Computed values

crystal; space group; system; functional; ΔE_ads(CO) at the r²SCAN level [eV]
TiMoAl6(110) slab; Cmmm; -; r2SCAN; -2.22
Ni3GeSi5(0001) slab; P3m1; -; r2SCAN; -0.28
Cu2SnBr5(100) slab; I4/m; slab: large; r2SCAN; -0.65
Ti4Ta2Sn3C4(0001) slab; P-6m2; slab: large; r2SCAN; -0.04
Magnéli phase V5O9; P-1; (10-2) surface; r2SCAN; -1.08
Hf2ZrC2N; P4/nmm; (001) surface, slab: large; r2SCAN; -0.55
Ru4ZnSi3; P4/mmm; -; r2SCAN; -2.14
WBe3(0001) slab; P-3m1; slab: large; r2SCAN; -0.90